Calculated properties

Task: estimate the DFT-PBEsol result for a neutral vacancy on the S sublattice (VS) (next to 1 Al, 2 Cd and 1 Cu) in copper cadmium aluminum sulfide (CuCdAlS₃) in Cm (36 atoms per supercell, pure elements as reference).
Answer: ΔE_f 2.61 eV

Task: estimate the SevenNet-l3i5 (machine-learned potential) result for a neutral Te vacancy (site 2 of 2) in Co2PdNiTe6 in R3 (30-atom cell, from the pure elements).
Answer: ΔE_f 1.28 eV

Q: What does DFT (r2SCAN) give for a neutral vacancy on the Co sublattice (VCo) in intermetallic Ta₂CoAl₃ in R-3m (24 atoms per supercell, pure elements as reference)?
A: The ΔE_f is 2.01 eV.

Q: What does MACE-MPA-0 (machine-learned potential) give for a neutral Mn-on-Fe antisite (MnFe) in intermetallic Hf₂Mn₃Fe in R-3m (24 atoms per supercell, pure elements as reference)?
A: The ΔE_f is 0.07 eV.

Q: What does r²SCAN+rVV10 give for a neutral V-on-Sc antisite in ScV3B8 in P6/mmm (48-atom cell, from the pure elements) (remark: doubtful: it includes the strain energy of another functional's geometry)?
A: The ΔE_f is 1.11 eV.

Task: estimate the hybrid DFT (HSE06) result for a neutral vacancy on the Se sublattice (VSe) (site 1 of 3) in ordered ZnS₀.₅Se₀.₅ in Cm (36 atoms per supercell, pure elements as reference).
Answer: ΔE_f 3.77 eV

Task: estimate the PET-MAD-S 1.6 (machine-learned potential) result for a neutral S vacancy (site 1 of 2) in Pt3TeS2Se3 in P3m1 (36-atom cell, from the pure elements) (remark: doubtful: it includes the strain energy of another functional's geometry).
Answer: ΔE_f 2.20 eV

Task: estimate the DFT (r2SCAN) result for a neutral Au-on-Cu antisite in Mg3Y3AuCu2 in P31m (27-atom cell, from the pure elements).
Answer: ΔE_f -1.66 eV

Task: estimate the hybrid DFT (HSE06) result for a neutral Ag-on-Cu antisite (AgCu) in intermetallic AgCu₂ in I4/mmm (27-atom cell, Cu-rich growth conditions) (remark: doubtful: it includes the strain energy of another functional's geometry).
Answer: ΔE_f 0.08 eV

Q: What does DFT (LDA) give for a neutral Sr vacancy (site 2 of 2) in Sr4AuN2I in R-3m (32-atom cell, from the pure elements) (remark: doubtful: it includes the strain energy of another functional's geometry)?
A: The ΔE_f is 5.11 eV.

Q: What does DFT (r2SCAN) give for a neutral vacancy on the Ni sublattice (VNi) in hafnium zirconium nickel antimonide (Hf₂ZrNi₄Sb₄) in I-42m (33 atoms per supercell, pure elements as reference)?
A: The ΔE_f is 1.34 eV.

Q: What does SCAN+rVV10 give for neutral Li in an interstitial position (Liᵢ) in ordered Mg₀.₂Zn₀.₈Se₀.₈Te₀.₂ in Cm (30 atoms per supercell, pure elements as reference) (remark: doubtful: it includes the strain energy of another functional's geometry)?
A: The ΔE_f is 0.67 eV.

Q: What does OFR2 give for a neutral vacancy on the Sb sublattice (VSb) in niobium rhodium cobalt antimonide (Nb₈RhCo₂Sb₄) in I-42m (30 atoms per supercell, pure elements as reference) (remark: doubtful: it includes the strain energy of another functional's geometry)?
A: The ΔE_f is 2.25 eV.

Q: What does PET-OMat-S (machine-learned potential) give for a neutral B interstitial in CaMg8Rh4 in C2/m (26-atom cell, from the pure elements)?
A: The ΔE_f is 0.60 eV.

Task: estimate the r²SCAN+SOC result for a neutral Ca-on-Sn antisite in Ca4SnP in P4/mmm (24-atom cell, from the pure elements) (remark: doubtful: it includes the strain energy of another functional's geometry).
Answer: ΔE_f 5.77 eV

Task: estimate the DFT (LDA) result for a neutral In vacancy in Ag5InSn in P4/mmm (28-atom cell, from the pure elements) (remark: doubtful: it includes the strain energy of another functional's geometry).
Answer: ΔE_f 1.90 eV

Task: estimate the SOGGA11 result for a neutral I vacancy (2-fold site) in Zn3PBrI2 in Pm (28-atom cell, from the pure elements) (remark: doubtful: it includes the strain energy of another functional's geometry).
Answer: ΔE_f 1.75 eV

Task: estimate the MS1 result for a neutral Sb-on-Te antisite (SbTe) (site 8 of 9) in a sheet of Sc₂Bi₂Sb₂Te₉ (30 atoms per supercell, pure elements as reference) (remark: doubtful: it includes the strain energy of another functional's geometry).
Answer: ΔE_f 1.07 eV

Q: What does optB88-vdW give for a neutral vacancy on the Sr sublattice (VSr) in strontium silver copper germanide (SrAgCuGe₂) in I-4m2 (25 atoms per supercell, pure elements as reference) (remark: doubtful: it includes the strain energy of another functional's geometry)?
A: The ΔE_f is 3.59 eV.

Task: estimate the DFT (r2SCAN) result for a neutral vacancy on the O sublattice (VO) in CoPbO₆At in P312 (27 atoms per supercell, pure elements as reference).
Answer: ΔE_f 1.06 eV

Q: What does hybrid DFT (HSE06) give for a neutral Zn-on-Ge antisite (ZnGe) (site 1 of 2) in Zn₃In₂Ge₃N₈ in Cmm2 (32 atoms per supercell, pure elements as reference) (remark: doubtful: it includes the strain energy of another functional's geometry)?
A: The ΔE_f is 1.03 eV.

Q: What does DFT (LDA) give for a neutral Hg vacancy (site 4 of 5) in CdHg5STe5 in Cm (36-atom cell, from the pure elements) (remark: doubtful: it includes the strain energy of another functional's geometry)?
A: The ΔE_f is 1.83 eV.

Q: What does DFT (r2SCAN) give for a neutral Sn vacancy in NbNiSn in P63/mmc (36-atom cell, from the pure elements)?
A: The ΔE_f is 2.46 eV.

Q: What does optB88-vdW give for a neutral Mg-on-Pt antisite (next to 2 Mg and 10 Pt) in MgPt3 in Cmmm (32-atom cell, Pt-rich) (remark: doubtful: it includes the strain energy of another functional's geometry)?
A: The ΔE_f is 0.92 eV.